Formula	Space group	Functional	Result
Fe4MnSc	F-43m	r2SCAN meta-GGA	reflectivity (450 nm) 54 %; reflectivity (550 nm) 54 %; reflectivity (633 nm) 58 %; reflectivity (650 nm) 57 %
CsF6PdRb	P3m1	r2SCAN + SOC	valence-band spin-orbit splitting Δ_SO 0.21 eV; VB spin splitting 3 meV; spin splitting Δ_CB 1 meV
PtScZnZr	Pmmm	r2SCAN meta-GGA	V/N 18.2 Å^3/atom
In4Y5	P63/mcm	r2SCAN meta-GGA	magnetic polarization J 0.036 T; spin polarization at E_F 20 %
As3Ir6SiSr	P-6m2	r2SCAN meta-GGA	average volume of strontium atoms by Bader partitioning 15.5 Å3; average volume of iridium atoms by Bader partitioning 17.6 Å3; average volume of silicon atoms by Bader partitioning 7.3 Å3; average volume of arsenic atoms by Bader partitioning 14.9 Å3
P4V	C2/c	r2SCAN meta-GGA	3d-projected electron count per V site in the occupied bands 4.0; occupied V 3d band center relative to the valence band maximum -1.75 eV; 3p-projected electron count per P site in the occupied bands 3.5; occupied P 3p band center relative to the valence band maximum -4.72 eV
ordered Mg1.5Zn3.5Al	R-3m	r2SCAN meta-GGA	average volume of magnesium atoms by Bader partitioning 7.0 Å3; average volume of zinc atoms by Bader partitioning 20.3 Å3; average volume of aluminum atoms by Bader partitioning 16.6 Å3
AuBr8Cu2	C2/m	r2SCAN+U+rVV10	magnetic polarization J 0.035 T
C13H15Cl2NO3Ru	P-1	r2SCAN+rVV10	energy above the convex hull 167 meV per atom; atomization energy per atom 4.83 eV/atom; theoretical density 1.87 g/cm3
AuFrPo2	P4/mbm	r2SCAN+rVV10	average electron effective mass 0.51 m0
NiRhScZn	F-43m	r2SCAN meta-GGA	reflectivity (450 nm) 42 %; reflectivity (550 nm) 53 %; reflectivity (633 nm) 53 %; reflectivity (650 nm) 55 %
C13H13N4O7P	P-1	r2SCAN+rVV10	ΔE_f -0.19 eV/atom
MgCdTi2O6	R3	r2SCAN meta-GGA	hole effective mass in the ab plane 2.5 m0; hole mass parallel to the c-axis 1.4 m0
MgPt2	Cmcm	r2SCAN meta-GGA	imaginary part of the dielectric constant due to interband transitions at 3 eV 13; imaginary part of the dielectric constant due to interband transitions at 5 eV 5.6
K3O2Pt	Pnnm	r2SCAN meta-GGA	energy above the convex hull 16 meV per atom; atomization energy per atom 3.42 eV/atom; theoretical density 4.30 g/cm3; SOC-corrected formation energy -1.092 eV/atom
LaHfSbO6	P-31c	r2SCAN meta-GGA	magnitude of C_Q(Hf) 1263 MHz; position of the highest-frequency peak in the hafnium NQR spectrum 271 MHz; principal EFG component V_zz at the Sb site 1.78 ×10²¹ V/m²; Sb quadrupolar asymmetry parameter η_Q 0.00; magnitude of C_Q(Sb) 23.4 MHz; position of the highest-frequency peak in the antimony NQR spectrum 7.01 MHz